Within DFT (PBEsol), a (11-20)-oriented C2 Ta1 Zr1 surface [R-3m, no. 166] (slab thickness = 4.8 Å) is found to have a density of states within about 0.2 eV of the Fermi level of 0.485 states/eV per atom. A (100) film of Y2AlSnGe2 (about 10 Å thick (on the ordered crystal's own axes), with Sc for the outermost Y) was studied in DFT (PBE) (remark: doubtful), where its density of states within about 0.2 eV of the Fermi level equals 0.527 states/eV per atom. MoIr [P-6m2] was studied in SCAN, where its density of states within about 0.2 eV of the Fermi level equals 0.706 states/eV per atom and its mean Fermi velocity equals 6.257 10⁵ m/s. Within rev-vdW-DF2, Si5C2Ge3 [I-4m2] is found to have a density of states within about 0.2 eV of the Fermi level of 0.116 states/eV per atom. Within DFT (PBEsol), Ge2 W1 [I4/mmm, no. 139] is found to have a density of states within about 0.2 eV of the Fermi level of 0.280 states/eV per atom and a mean Fermi velocity of 4.644 10⁵ m/s. Within RPBE, a (111)-oriented antifluorite Ir2P surface (slab thickness = 16.1 Å) (remark: doubtful) is found to have a density of states within about 0.2 eV of the Fermi level of 0.325 states/eV per atom. Within DFT (PBEsol), Sb2 Sn2 Ti3 [C2/m, no. 12] is found to have a density of states within about 0.2 eV of the Fermi level of 0.855 states/eV per atom. Within MS2, Ir1 Rh1 [Pmmm, no. 47] is found to have a density of states within about 0.2 eV of the Fermi level of 1.079 states/eV per atom. a (110)-oriented Ti1 W6 surface [C2/m, no. 12] (slab thickness = 4.3 Å) was studied in DFT (PBEsol), where its density of states within about 0.2 eV of the Fermi level equals 1.063 states/eV per atom. A sheet of TiSSe [P3m1] (1 layer) was studied in DFT-LDA, where its density of states within about 0.2 eV of the Fermi level equals 0.274 states/eV per atom. Within DFT (PBEsol), a (010)-oriented Br3 Cu1 Rb1 surface [Pbcn, no. 60] (slab thickness = 12.2 Å) (remark: not the ground state) is found to have a density of states within about 0.2 eV of the Fermi level of 0.360 states/eV per atom, a spin polarisation near the Fermi level of -0.74 % and a largest spin moment on one atom of 0.405 μB. A (100)-cut slab of Ga1 Mn1 Ni2 (t_film ≈ 8 Å, surface ∥ parent {110}_tet, W replacing the outermost Mn) was studied in DFT (PBEsol), where its density of states within about 0.2 eV of the Fermi level equals 0.912 states/eV per atom, its spin polarisation near the Fermi level equals 5.77 % and its largest spin moment on one atom equals 3.008 μB. a (100)-oriented ordered Zr0.5Ti0.5Si surface [Pmn2_1, no. 31] (slab thickness = 5.5 Å) was studied in DFT (PBE), where its density of states within about 0.2 eV of the Fermi level equals 0.542 states/eV per atom. a (101)-oriented Pb2 Rh1 surface [I4/mcm, no. 140] (slab thickness = 11.0 Å) was studied in r2SCAN+rVV10, where its density of states within about 0.2 eV of the Fermi level equals 0.590 states/eV per atom. The (100) surface of TiW [Cmmm] (11.0 Å film) was studied in rev-vdW-DF2, where its density of states within about 0.2 eV of the Fermi level equals 1.285 states/eV per atom. Within revPBE, a (110)-oriented fluorite-type NiSi2 surface (slab thickness = 11.5 Å) is found to have a density of states within about 0.2 eV of the Fermi level of 0.252 states/eV per atom. The (100) surface of Ni2GaSb [Pmn21] (7.3 Å film) was studied in DFT (PBE), where its density of states within about 0.2 eV of the Fermi level equals 0.748 states/eV per atom. Within r2SCAN meta-GGA, VTaC2 [R-3m] is found to have a density of states within about 0.2 eV of the Fermi level of 0.396 states/eV per atom and a mean Fermi velocity of 5.031 10⁵ m/s. a (100)-oriented epsilon-Cu3Sb surface [Pmmn, no. 59] (slab thickness = 6.4 Å) was studied in PW91, where its density of states within about 0.2 eV of the Fermi level equals 0.239 states/eV per atom. a (001)-oriented Au surface (slab thickness = 12.4 Å) was studied in revPBE+D3(BJ), where its density of states within about 0.2 eV of the Fermi level equals 0.273 states/eV per atom. Within DFT (PBEsol), a (001)-oriented Co2 Pt1 Si6 surface [Immm, no. 71] (slab thickness = 17.1 Å) is found to have a density of states within about 0.2 eV of the Fermi level of 0.381 states/eV per atom. Within DFT (PBEsol), a (110)-cut slab of Al1 Fe1 (about 8 Å thick, with tin in place of the outermost aluminum) is found to have a density of states within about 0.2 eV of the Fermi level of 0.963 states/eV per atom, a spin polarisation near the Fermi level of -49.47 % and a largest spin moment on one atom of 2.333 μB. The (11-20) surface of CoAl [R-3m] (9.4 Å film) was studied in vdW-DF-cx, where its density of states within about 0.2 eV of the Fermi level equals 0.979 states/eV per atom, its spin polarisation near the Fermi level equals -39.07 % and its largest spin moment on one atom equals 1.017 μB. Within DFT (PBE), Mo1 N2 Ta1 [P-3m1, no. 164] is found to have a density of states within about 0.2 eV of the Fermi level of 0.391 states/eV per atom and a mean Fermi velocity of 6.187 10⁵ m/s.